Relaxed structures from a DFT study of these cases:
- an N dangling bond (backed by two Si) with added H near the interface of Si3N4 on the polar faces of Al0.25Ga0.75N
- an N dangling bond (backed by two Si) near the interface of Si3N4 on the polar faces of Al0.25Ga0.75N

They can include metastable forms and reference structures, such as a clean host or a free molecule. Learned potentials proposed many of the starting structures, and made any amorphous part.

A periodic cell (Al20Ga55H20N146Si50, charge -1), relaxed in r2SCAN:
291
Lattice="11.4786 0 0 -0.4415 11.4701 0 -0.3003 -0.2072 23.7841" pbc="T T T"
H 7.266 10.326 0.013
N 10.192 1.2 0.473
N 0.036 6.632 0.541
N 9.17 4.409 0.677
N 6.986 1.983 0.787
N 3.826 2.717 0.82
N 0.742 3.523 0.836
N 6.089 5.031 0.765
N 2.12 8.898 0.832
N 10.557 9.681 0.814
N 4.299 11.079 0.769
N 1.63 0.416 0.947
N 3.097 5.806 0.947
N 8.298 7.372 0.914
N 5.238 8.043 0.902
N 7.462 10.424 0.999
Ga 8.739 2.498 1.231
Al 0.398 1.68 1.346
Ga 10.135 7.857 1.323
Al 9.243 10.971 1.303
Ga 6.527 0.278 1.411
Ga 3.358 0.897 1.419
Ga 5.679 3.192 1.382
Ga 2.575 4.093 1.443
Ga 10.946 4.873 1.393
Ga 7.831 5.572 1.438
Al 4.762 6.269 1.44
Ga 1.785 7.049 1.366
Al 0.834 10.187 1.404
Ga 6.981 8.634 1.531
Ga 3.896 9.333 1.484
N 8.786 2.515 3.247
N 9.222 10.936 3.224
N 0.352 1.754 3.265
N 5.655 3.321 3.348
N 10.959 4.845 3.308
N 10.097 7.841 3.286
N 0.855 10.073 3.317
N 6.521 0.205 3.363
N 3.487 0.954 3.372
N 2.571 4.054 3.396
N 7.821 5.546 3.364
N 4.821 6.329 3.365
N 1.73 7.111 3.366
N 6.942 8.612 3.442
N 3.891 9.319 3.412
Ga 1.68 0.445 3.907
Ga 10.091 1.241 3.935
Ga 6.991 2.013 3.92
Ga 9.197 4.285 3.946
Al 3.037 5.827 3.914
Ga 10.541 9.648 3.922
Ga 3.898 2.752 3.979
Ga 0.8 3.517 3.958
Al 6.082 5.055 3.966
Ga -0.038 6.608 3.985
Ga 8.326 7.342 3.97
Al 5.211 8.077 4.006
Al 2.132 8.854 3.989
Ga 7.449 10.434 3.961
Ga 4.338 11.143 4.025
N 2.994 5.84 5.843
N 1.689 0.457 5.883
N 10.091 1.224 5.888
N 6.982 1.955 5.894
N 3.89 2.747 5.923
N 0.77 3.542 5.914
N 9.248 4.297 5.897
N 6.101 5.04 5.852
N -0.036 6.555 5.937
N 8.33 7.357 5.907
N 5.186 8.127 5.887
N 2.16 8.849 5.891
N 10.529 9.649 5.874
N 7.416 10.453 5.914
N 4.364 11.126 5.977
Al 6.542 0.211 6.528
Ga 8.755 2.496 6.509
Ga 5.664 3.255 6.531
Ga 2.566 4.047 6.52
Al 10.978 4.798 6.519
Ga 7.867 5.554 6.495
Ga 4.769 6.316 6.515
Al 1.718 7.091 6.488
Ga 10.108 7.871 6.528
Ga 6.971 8.642 6.502
Al 3.889 9.363 6.52
Ga 0.826 10.142 6.542
Ga 9.204 10.913 6.54
Ga 3.448 0.961 6.559
Ga 0.379 1.735 6.551
N 6.531 0.213 8.43
N 8.751 2.497 8.45
N 10.988 4.785 8.413
N 7.82 5.548 8.43
N 1.723 7.09 8.376
N 6.939 8.623 8.446
N 3.918 9.325 8.408
N 3.417 0.997 8.519
N 0.411 1.696 8.518
N 5.626 3.279 8.487
N 2.608 4 8.481
N 4.824 6.31 8.473
N 10.101 7.905 8.468
N 0.84 10.184 8.511
N 9.205 10.909 8.49
Ga 9.196 4.307 9.029
Ga -0.042 6.597 9.025
Ga 8.309 7.355 9.014
Al 5.216 8.085 9.031
Ga 10.082 1.23 9.108
Ga 6.975 1.994 9.098
Al 3.896 2.75 9.108
Ga 0.839 3.51 9.134
Al 6.101 5.025 9.056
Ga 3.017 5.808 9.093
Ga 2.149 8.853 9.112
Ga 7.419 10.407 9.091
Ga 4.305 11.131 9.07
Al 1.71 0.446 9.16
Ga 10.554 9.689 9.191
N 9.192 4.308 10.949
N 6.123 4.991 10.948
N -0.02 6.636 10.945
N 8.337 7.375 10.919
N 5.203 8.079 10.914
N 10.063 1.288 11.048
N 3.902 2.755 11.004
N 2.961 5.835 11.037
N 7.418 10.41 11.05
N 4.257 11.045 11.005
N 1.67 0.441 11.069
N 7.036 1.98 11.065
N 0.816 3.486 11.131
N 2.175 8.801 11.076
N 10.551 9.747 11.204
Ga 10.967 4.86 11.53
Ga 6.45 0.172 11.614
Al 0.348 1.694 11.649
Al 8.785 2.573 11.582
Ga 7.856 5.613 11.585
Ga 4.778 6.263 11.57
Ga 10.093 7.894 11.601
Ga 6.976 8.591 11.563
Al 3.924 9.264 11.61
Ga 3.452 0.957 11.721
Ga 5.664 3.218 11.657
Al 1.666 7.066 11.677
Ga 2.606 4.048 11.795
Ga 9.124 11.02 11.768
Ga 0.938 10.114 11.87
H 0.234 1.48 13.225
H 3.564 1.082 13.28
N 6.079 0.043 13.442
N 8.963 2.936 13.383
N 6.974 8.269 13.443
N 10.797 5.2 13.45
N 8.076 5.76 13.496
N 5.004 6.102 13.463
N 1.389 7.155 13.544
N 9.986 7.812 13.491
N 4.056 8.695 13.552
N 2.957 4.273 13.659
N 9.04 -0.024 13.787
N 5.584 3.141 13.754
N 1.566 9.831 13.81
H -0.013 4.533 13.877
Si 9.154 4.558 13.934
H 6.554 3.408 13.965
Si 8.39 7.408 14.006
Si 5.483 7.613 14.048
H 4.26 9.628 13.951
Si -0.216 6.841 14.117
Si 4.555 4.649 14.243
H 0.45 2.64 14.3
Si 2.38 8.347 14.316
H 9.334 10.948 14.345
Si 5.66 1.372 14.542
Si 6.965 11.182 14.476
Si 8.863 1.711 14.567
N 0.551 3.392 14.992
N 7.311 1.366 15.147
Si 2.176 3.894 15.125
Si 0.905 10.609 15.114
N 1.537 0.805 15.396
N 10.675 10.648 15.528
N 9.211 4.316 15.598
N 3.364 2.754 15.726
N 8.457 7.854 15.708
N 4.652 0.451 15.766
N 10.116 1.832 15.768
N 5.684 7.651 15.755
N 6.585 10.169 15.772
N -0.393 6.795 15.867
Si 10.625 3.455 16.027
N 4.7 4.839 15.967
N 2.806 8.056 15.998
Si -0.087 0.804 16.143
Si 3.037 1.194 16.171
H 9.033 5.098 16.213
N 1.936 5.274 16.216
Si 7.028 8.589 16.294
Si 9.793 7.582 16.748
Si 4.365 7.931 16.747
N 1.279 10.012 16.751
Si 5.278 10.883 16.783
Si 4.549 3.332 16.897
Si 3.422 5.394 17.048
Si 0.497 5.754 17
Si -0.371 10.189 17.147
N 4.248 9.578 17.384
N 11.073 4.211 17.468
Si 2.515 9.172 17.456
N 5.564 2.326 17.637
H 6.799 6.037 17.698
N 2.561 1.36 17.811
N 10.29 8.912 17.792
N -0.152 0.303 17.865
N 9.386 6.431 17.939
N 4.03 6.71 17.948
N 6.875 0.093 18.018
N 7.088 8.752 18.008
N 3.419 4.043 18.068
H 1.945 0.65 18.177
H 8.758 2.131 18.449
N 0.598 6.746 18.442
Si 7.917 5.986 18.653
Si 7.374 10.348 18.732
Si 2.645 2.75 18.802
Si 5.941 1.315 18.909
Si 10.059 3.88 18.909
N 9.633 2.198 18.97
N 8.352 4.426 19.201
Si 10.557 6.512 19.219
N 2.1 8.851 19.192
Si 10.352 0.679 19.276
N 8.977 10.662 19.369
Si 10.109 9.295 19.497
Si 6.488 8.12 19.571
Si 4.259 6.277 19.666
N 4.974 -0.042 19.795
N 1.234 3.023 19.812
Si 1.598 7.27 19.796
N 10.912 4.984 19.936
N 5.414 4.911 20.018
N 3.701 2.36 20.077
N 2.551 5.866 20.145
N 7.492 6.862 20.106
N 4.882 7.926 20.119
N 6.381 2.472 20.231
N 9.894 7.769 20.17
N 6.635 9.749 20.171
Si 7.098 4.03 20.285
N 2.135 0.316 20.378
Si 1.717 10.067 20.438
Si 1.107 4.651 20.464
N -0.031 9.884 20.458
Si 3.773 0.767 20.633
Si 4.883 3.372 20.597
Si 4.775 9.767 20.635
Si 1.121 1.599 20.904
N 10.978 0.933 20.999
H -0.392 10.7 20.967
Si 8.687 7.376 21.319
N 0.695 7.375 21.424
H 0.155 8.241 21.381
N 3.134 9.867 21.535
Si 7.252 10.093 21.766
N 8.361 0.283 22.008
N 7.346 4.321 22.031
N 0.762 4.831 22.185
N 9.539 6.035 22.222
N 8.204 8.749 22.181
H 7.546 0.843 22.283
N 4.066 0.939 22.327
N 4.522 3.652 22.274
N 5.528 10.153 22.258
Si 9.8 1.257 22.36
N 1.655 2.298 22.398
N 10.099 3.036 22.378
H 5.482 6.151 22.399
Si -0.171 6.246 22.496
Si 8.951 4.407 22.681
Si 5.767 4.754 22.788
Si 4.043 10.827 22.796
Si 3.423 2.418 22.873
Si 0.362 3.35 22.893
H 1.896 8.672 23.594
H 10.201 9.449 23.574
H 7.943 7.326 23.687
H 4.967 7.897 23.664

A periodic cell (Al20Ga55H20N146Si50, charge +1), relaxed in r2SCAN:
291
Lattice="11.4786 0 0 -0.4415 11.4701 0 -0.3003 -0.2072 23.7841" pbc="T T T"
H 7.254 10.309 0.024
N 10.192 1.189 0.477
N 0.032 6.625 0.537
N 9.162 4.39 0.658
N 6.093 5.007 0.738
N 6.988 1.963 0.768
N 3.839 2.711 0.816
N 0.746 3.512 0.84
N 2.12 8.89 0.835
N 10.558 9.675 0.818
N 4.298 11.071 0.778
N 1.632 0.411 0.936
N 3.098 5.796 0.926
N 8.299 7.362 0.917
N 5.24 8.032 0.9
N 7.461 10.412 1.006
Ga 8.733 2.488 1.246
Ga 10.133 7.853 1.333
Al 9.243 10.957 1.316
Ga 6.531 0.269 1.431
Ga 3.354 0.891 1.433
Al 0.401 1.669 1.358
Ga 5.691 3.176 1.393
Ga 2.58 4.09 1.449
Ga 10.939 4.862 1.392
Ga 7.832 5.562 1.433
Al 4.762 6.256 1.432
Ga 1.789 7.04 1.368
Al 0.836 10.182 1.41
Ga 6.981 8.62 1.544
Ga 3.896 9.318 1.494
N 8.783 2.509 3.25
N 9.22 10.932 3.231
N 0.352 1.748 3.27
N 5.659 3.315 3.348
N 10.956 4.84 3.302
N 10.097 7.838 3.29
N 0.856 10.072 3.32
N 6.521 0.202 3.373
N 3.486 0.952 3.378
N 2.573 4.05 3.395
N 7.819 5.54 3.357
N 4.821 6.322 3.359
N 1.732 7.106 3.364
N 6.941 8.608 3.45
N 3.892 9.315 3.417
Ga 1.68 0.441 3.918
Ga 10.091 1.236 3.941
Ga 6.991 2.009 3.934
Ga 9.195 4.282 3.947
Al 3.039 5.823 3.918
Ga 10.541 9.646 3.927
Ga 3.899 2.749 3.985
Ga 0.8 3.514 3.958
Al 6.082 5.051 3.967
Ga -0.038 6.604 3.983
Ga 8.326 7.337 3.971
Al 5.21 8.072 4.011
Al 2.132 8.851 3.991
Ga 7.448 10.429 3.97
Ga 4.337 11.139 4.032
N 2.994 5.841 5.844
N 1.69 0.459 5.891
N 10.088 1.226 5.894
N 6.98 1.956 5.905
N 3.891 2.748 5.929
N 0.77 3.544 5.913
N 9.246 4.298 5.898
N 6.1 5.04 5.855
N -0.036 6.557 5.935
N 8.327 7.359 5.909
N 5.184 8.129 5.893
N 2.159 8.851 5.894
N 10.527 9.652 5.879
N 7.413 10.455 5.922
N 4.362 11.128 5.984
Al 6.538 0.212 6.534
Ga 0.379 1.738 6.548
Ga 8.753 2.498 6.511
Ga 5.663 3.258 6.535
Ga 2.565 4.049 6.518
Al 10.978 4.801 6.514
Ga 7.867 5.557 6.491
Ga 4.769 6.319 6.512
Al 1.716 7.094 6.483
Ga 10.107 7.872 6.523
Ga 6.97 8.644 6.504
Al 3.887 9.367 6.525
Ga 0.825 10.143 6.541
Ga 9.2 10.914 6.542
Ga 3.449 0.961 6.564
N 6.524 0.22 8.443
N 10.987 4.793 8.413
N 7.82 5.559 8.429
N 1.722 7.098 8.374
N 3.916 9.338 8.421
N 3.417 1.001 8.531
N 0.41 1.704 8.52
N 8.747 2.505 8.457
N 5.627 3.285 8.5
N 2.608 4.007 8.483
N 4.823 6.319 8.474
N 10.099 7.912 8.466
N 6.939 8.634 8.453
N 0.837 10.192 8.514
N 9.196 10.915 8.5
Ga 9.194 4.317 9.017
Al 6.102 5.038 9.043
Ga -0.044 6.607 9.015
Ga 8.309 7.365 9.007
Al 5.216 8.095 9.026
Ga 10.083 1.239 9.098
Ga 6.974 1.996 9.097
Al 3.892 2.755 9.104
Ga 0.837 3.518 9.122
Ga 3.017 5.818 9.079
Ga 2.144 8.86 9.101
Ga 7.409 10.418 9.096
Ga 4.303 11.14 9.085
Al 1.707 0.455 9.156
Ga 10.55 9.693 9.175
N 9.189 4.325 10.941
N 6.124 5.014 10.945
N -0.02 6.652 10.94
N 8.337 7.393 10.921
N 5.206 8.095 10.917
N 10.062 1.302 11.044
N 3.901 2.765 11.013
N 2.963 5.852 11.03
N 4.255 11.06 11.042
N 1.666 0.455 11.073
N 7.033 1.983 11.088
N 0.816 3.501 11.13
N 2.169 8.813 11.076
N 7.396 10.436 11.076
N 10.546 9.758 11.199
Ga 10.965 4.876 11.507
Ga 4.777 6.285 11.548
Al 0.344 1.71 11.642
Al 8.791 2.59 11.564
Ga 5.668 3.243 11.6
Ga 7.861 5.631 11.572
Ga 10.095 7.906 11.592
Ga 6.979 8.607 11.557
Al 3.915 9.27 11.594
Ga 6.429 0.19 11.653
Ga 3.437 0.973 11.737
Al 1.665 7.077 11.665
Ga 9.124 11.031 11.73
Ga 2.605 4.069 11.764
Ga 0.929 10.127 11.843
H 0.221 1.507 13.224
H 3.533 1.098 13.304
N 8.989 2.961 13.367
N 10.795 5.227 13.432
N 6.04 0.122 13.547
N 8.072 5.778 13.493
N 5.019 6.139 13.454
N 1.401 7.156 13.544
N 9.995 7.833 13.492
N 6.988 8.307 13.453
N 2.974 4.322 13.64
N 4.059 8.712 13.555
N 9.03 0.007 13.787
N 5.637 3.213 13.774
H -0.019 4.553 13.845
N 1.567 9.836 13.822
H 6.595 3.557 13.934
Si 9.166 4.585 13.92
H 4.255 9.651 13.936
Si 8.4 7.424 13.997
Si 5.498 7.647 14.035
Si -0.21 6.854 14.106
Si 4.564 4.699 14.208
H 0.443 2.665 14.267
Si 2.381 8.351 14.31
H 9.313 10.946 14.324
Si 5.82 1.537 14.538
Si 8.928 1.738 14.536
Si 6.981 11.229 14.519
N 0.545 3.424 14.957
Si 2.15 3.949 15.071
Si 0.855 10.576 15.11
N 7.396 1.431 15.196
N 1.45 0.787 15.369
N 3.283 2.731 15.645
N 9.224 4.332 15.587
N 10.633 10.609 15.555
N 5.696 7.663 15.75
N 8.477 7.847 15.713
N 10.127 1.852 15.771
N 6.629 10.179 15.795
N -0.367 6.798 15.864
Si 10.639 3.477 16.014
N 4.71 4.796 15.953
N 2.805 8.055 16.007
Si -0.155 0.767 16.161
N 4.916 0.83 16.206
Si 2.833 1.254 16.209
H 9.045 5.113 16.204
N 1.965 5.257 16.253
Si 7.057 8.57 16.298
Si 9.818 7.576 16.747
Si 4.371 7.929 16.732
Si 4.432 3.291 16.777
N 1.277 10.027 16.754
Si 5.414 10.811 16.886
Si 0.508 5.759 17.007
Si 3.457 5.392 17.066
Si -0.374 10.17 17.172
N 5.216 1.853 17.31
N 4.254 9.601 17.332
N -0.386 4.207 17.464
Si 2.508 9.172 17.45
H 6.819 6.057 17.667
N 2.402 1.413 17.818
N 10.299 8.894 17.817
N -0.173 0.284 17.878
N 9.407 6.427 17.933
N 4.065 6.708 17.946
N 7.082 8.764 18.014
N 6.933 0.094 18.077
N 3.515 3.98 18.053
H 1.73 0.739 18.162
N 0.605 6.742 18.447
H 8.777 2.113 18.459
Si 7.933 5.99 18.626
Si 2.62 2.757 18.83
Si 7.419 10.324 18.792
Si 5.863 1.173 18.932
Si 10.066 3.873 18.898
N 9.646 2.191 18.985
N 8.352 4.416 19.146
Si 10.563 6.503 19.227
N 2.118 8.845 19.184
Si 10.357 0.672 19.313
N 9 10.644 19.409
Si 10.125 9.271 19.524
Si 6.498 8.105 19.582
Si 4.266 6.286 19.678
N 4.948 -0.098 19.786
N 1.247 3.034 19.841
Si 1.603 7.261 19.797
N 10.91 4.972 19.933
N 3.736 2.297 20.008
N 6.32 2.512 19.956
N 5.411 4.919 19.987
N 2.564 5.851 20.12
N 7.495 6.838 20.091
N 4.885 7.921 20.125
Si 7.096 4.036 20.224
N 9.892 7.749 20.182
N 6.641 9.728 20.194
N 2.126 0.302 20.372
Si 1.72 10.051 20.442
Si 4.853 3.383 20.54
Si 1.093 4.653 20.488
N -0.019 9.861 20.474
Si 3.757 0.727 20.649
Si 4.77 9.71 20.677
Si 1.12 1.583 20.928
N 10.985 0.912 21.014
H -0.38 10.676 20.988
Si 8.686 7.345 21.33
N 0.702 7.35 21.415
H 0.17 8.22 21.382
N 3.134 9.862 21.536
Si 7.257 10.07 21.794
N 8.36 0.264 22.03
N 7.35 4.233 21.971
N 4.532 3.618 22.22
N 0.762 4.821 22.193
N 9.531 6.001 22.212
N 8.195 8.715 22.184
N 4.083 0.926 22.318
N 5.522 10.132 22.266
Si 9.804 1.236 22.395
N 1.673 2.291 22.398
N 10.116 3.013 22.373
H 5.529 6.108 22.359
H 7.576 0.779 22.454
Si -0.176 6.232 22.512
Si 8.954 4.366 22.665
Si 5.783 4.712 22.769
Si 4.044 10.816 22.82
Si 3.434 2.402 22.881
Si 0.37 3.337 22.906
H 1.896 8.664 23.598
H 10.208 9.444 23.578
H 7.942 7.322 23.691
H 4.973 7.89 23.664

A periodic cell (Al20Ga55H20N146Si50, net moment 1 μB), relaxed in r2SCAN:
291
Lattice="11.4786 0 0 -0.4415 11.4701 0 -0.3003 -0.2072 23.7841" pbc="T T T"
H 7.251 10.328 0.025
N 10.196 1.186 0.481
N 0.032 6.623 0.539
N 9.166 4.386 0.661
N 6.098 5.008 0.738
N 6.992 1.964 0.772
N 3.84 2.708 0.82
N 0.747 3.511 0.844
N 2.123 8.89 0.833
N 10.562 9.675 0.815
N 4.305 11.065 0.79
N 1.636 0.41 0.943
N 3.101 5.797 0.929
N 8.303 7.364 0.913
N 5.244 8.032 0.897
N 7.466 10.415 1.007
Ga 8.739 2.487 1.243
Ga 10.136 7.854 1.329
Al 9.248 10.959 1.312
Ga 6.533 0.27 1.432
Ga 3.36 0.89 1.431
Al 0.404 1.669 1.357
Ga 5.692 3.179 1.386
Ga 2.583 4.088 1.443
Ga 10.943 4.863 1.389
Ga 7.837 5.564 1.427
Al 4.768 6.257 1.426
Ga 1.79 7.041 1.362
Al 0.84 10.182 1.408
Ga 6.985 8.623 1.536
Ga 3.899 9.315 1.496
N 8.789 2.515 3.247
N 9.226 10.937 3.227
N 0.357 1.754 3.269
N 5.664 3.322 3.344
N 10.962 4.847 3.3
N 10.102 7.846 3.286
N 0.86 10.076 3.318
N 6.527 0.209 3.373
N 3.491 0.957 3.376
N 2.578 4.057 3.391
N 7.826 5.549 3.352
N 4.827 6.33 3.353
N 1.736 7.113 3.359
N 6.946 8.616 3.443
N 3.896 9.319 3.417
Ga 1.686 0.447 3.915
Ga 10.096 1.242 3.938
Ga 6.997 2.017 3.929
Ga 9.202 4.289 3.941
Al 3.044 5.831 3.909
Ga 10.546 9.652 3.925
Ga 3.904 2.756 3.979
Ga 0.805 3.521 3.953
Al 6.089 5.06 3.96
Ga -0.033 6.611 3.98
Ga 8.331 7.346 3.966
Al 5.216 8.08 4.007
Al 2.137 8.857 3.99
Ga 7.455 10.436 3.966
Ga 4.342 11.145 4.029
N 6.108 5.057 5.846
N 2.999 5.855 5.835
N 1.696 0.47 5.886
N 10.096 1.235 5.888
N 6.989 1.97 5.897
N 3.898 2.76 5.92
N 0.776 3.555 5.907
N 9.255 4.312 5.889
N -0.03 6.57 5.931
N 8.335 7.376 5.902
N 5.192 8.146 5.887
N 2.166 8.863 5.89
N 10.533 9.665 5.875
N 7.421 10.469 5.917
N 4.37 11.141 5.977
Al 6.546 0.226 6.529
Ga 0.385 1.75 6.545
Ga 8.764 2.512 6.504
Ga 5.671 3.274 6.525
Ga 2.571 4.062 6.51
Al 10.986 4.814 6.511
Ga 7.878 5.573 6.481
Ga 4.773 6.336 6.502
Al 1.723 7.107 6.481
Ga 10.114 7.886 6.523
Ga 6.978 8.66 6.503
Al 3.893 9.383 6.522
Ga 0.83 10.155 6.541
Ga 9.207 10.926 6.544
Ga 3.457 0.974 6.559
N 6.533 0.241 8.432
N 8.765 2.524 8.443
N 10.999 4.809 8.407
N 7.837 5.583 8.413
N 1.73 7.117 8.369
N 3.922 9.362 8.415
N 3.426 1.018 8.52
N 0.417 1.719 8.512
N 5.637 3.313 8.482
N 2.615 4.024 8.47
N 4.826 6.349 8.457
N 10.109 7.931 8.464
N 6.948 8.657 8.45
N 0.841 10.205 8.509
N 9.202 10.931 8.498
Ga 9.204 4.336 9.012
Al 6.113 5.075 9.018
Ga -0.035 6.624 9.014
Ga 8.319 7.388 9.008
Al 5.222 8.123 9.021
Al 1.715 0.469 9.15
Ga 10.091 1.253 9.102
Ga 6.989 2.022 9.081
Al 3.902 2.774 9.091
Ga 0.847 3.531 9.122
Ga 3.024 5.833 9.073
Ga 2.153 8.879 9.104
Ga 7.414 10.444 9.106
Ga 4.314 11.165 9.09
Ga 10.556 9.714 9.188
N 9.203 4.348 10.934
N 6.141 5.082 10.899
N -0.009 6.67 10.935
N 8.35 7.424 10.918
N 5.211 8.137 10.907
N 10.071 1.314 11.044
N 7.053 2.031 11.045
N 3.918 2.79 10.986
N 2.971 5.865 11.018
N 4.27 11.093 11.043
N 1.67 0.464 11.051
N 0.829 3.509 11.125
N 2.18 8.833 11.075
N 7.394 10.472 11.083
N 10.548 9.78 11.211
Ga 5.689 3.31 11.543
Ga 10.983 4.89 11.505
Ga 4.784 6.328 11.527
Al 0.357 1.713 11.641
Al 8.806 2.61 11.559
Ga 7.875 5.66 11.562
Ga 10.108 7.925 11.601
Ga 6.986 8.638 11.561
Al 3.924 9.309 11.598
Ga 6.437 0.258 11.667
Ga 3.439 1.001 11.738
Al 1.678 7.092 11.661
Ga 2.623 4.076 11.767
Ga 9.116 11.056 11.766
Ga 0.939 10.147 11.855
H 0.247 1.472 13.219
H 3.423 1.122 13.283
N 9.037 2.963 13.359
N 10.824 5.23 13.428
N 4.974 6.223 13.429
N 7.002 8.311 13.444
N 6.067 0.378 13.538
N 8.088 5.773 13.491
N 1.418 7.154 13.535
N 10.007 7.825 13.495
N 5.774 3.467 13.564
N 3.001 4.297 13.639
N 4.072 8.776 13.558
H 6.683 3.938 13.69
N 8.984 0.033 13.827
H 0.01 4.55 13.845
N 1.562 9.825 13.826
Si 9.201 4.588 13.915
Si 8.407 7.431 14.001
Si 5.499 7.698 14.03
H 4.229 9.71 13.964
Si -0.19 6.852 14.108
Si 4.584 4.753 14.157
H 0.462 2.639 14.263
Si 2.394 8.348 14.309
H 9.246 10.951 14.366
Si 5.921 1.878 14.482
Si 7.341 -0.107 14.588
Si 8.961 1.761 14.558
N 0.57 3.413 14.933
Si 2.194 3.88 15.079
Si 0.863 10.549 15.132
N 7.433 1.543 15.27
N 1.484 0.739 15.434
N 9.269 4.325 15.578
N 10.638 10.584 15.567
N 3.272 2.641 15.658
N 5.709 7.659 15.74
N 8.479 7.873 15.711
N 10.172 1.842 15.782
N 6.533 10.214 15.786
N 4.732 4.751 15.894
N -0.351 6.786 15.867
Si 10.682 3.463 16.01
N 2.819 8.025 15.994
Si -0.124 0.742 16.174
H 9.076 5.087 16.212
Si 2.878 1.17 16.321
N 1.996 5.204 16.264
Si 7.045 8.611 16.281
N 4.659 0.595 16.582
Si 4.53 3.177 16.684
Si 9.818 7.563 16.745
Si 4.377 7.857 16.736
N 1.279 9.966 16.773
Si 0.542 5.736 17.004
Si 5.314 10.761 16.968
Si 3.512 5.297 17.051
Si -0.371 10.137 17.181
N 4.265 9.463 17.425
N 5.063 1.719 17.465
N -0.368 4.192 17.467
Si 2.517 9.115 17.469
H 6.817 6.031 17.665
N 10.295 8.868 17.83
N -0.188 0.243 17.893
N 2.279 1.456 17.863
N 9.405 6.403 17.922
N 4.089 6.629 17.933
N 3.616 3.91 18.023
N 7.091 8.756 18.007
N 6.915 0.056 18.111
H 1.553 0.838 18.191
H 8.798 2.091 18.429
N 0.613 6.719 18.448
Si 7.933 5.966 18.621
Si 2.648 2.764 18.829
Si 7.416 10.305 18.805
Si 10.076 3.853 18.895
Si 5.85 1.128 18.975
N 9.649 2.17 18.985
N 8.353 4.393 19.147
Si 10.565 6.482 19.213
N 2.109 8.812 19.212
Si 10.352 0.647 19.32
N 8.995 10.62 19.435
Si 10.124 9.251 19.535
Si 6.49 8.083 19.567
Si 4.27 6.248 19.667
N 4.94 -0.137 19.838
Si 1.605 7.233 19.807
N 1.26 3.037 19.856
N 10.906 4.958 19.936
N 6.317 2.483 19.985
N 5.42 4.896 20.014
N 3.708 2.287 20.065
N 2.565 5.822 20.123
N 7.496 6.822 20.083
N 4.881 7.886 20.123
Si 7.095 4.009 20.226
N 9.897 7.722 20.181
N 6.636 9.693 20.204
N 2.121 0.273 20.407
Si 1.094 4.64 20.492
N -0.026 9.838 20.498
Si 1.716 10.023 20.465
Si 4.856 3.358 20.554
Si 3.746 0.71 20.67
Si 4.763 9.677 20.692
Si 1.128 1.579 20.927
N 10.986 0.904 21.018
H -0.382 10.663 20.997
Si 8.686 7.323 21.323
N 0.704 7.331 21.424
H 0.176 8.203 21.384
N 3.128 9.821 21.57
Si 7.257 10.038 21.797
N 8.363 0.237 22.04
N 7.355 4.221 21.977
N 4.541 3.603 22.237
N 0.758 4.811 22.201
N 9.53 5.987 22.217
N 8.202 8.688 22.191
N 4.08 0.904 22.341
N 5.525 10.097 22.286
Si 9.807 1.223 22.389
N 1.67 2.276 22.411
N 10.114 3.001 22.378
H 5.534 6.104 22.363
H 7.578 0.754 22.457
Si -0.179 6.22 22.511
Si 8.956 4.355 22.664
Si 5.788 4.706 22.763
Si 4.045 10.793 22.829
Si 3.435 2.39 22.881
Si 0.37 3.326 22.907
H 1.905 8.669 23.596
H 10.213 9.444 23.575
H 7.95 7.333 23.687
H 4.974 7.898 23.661
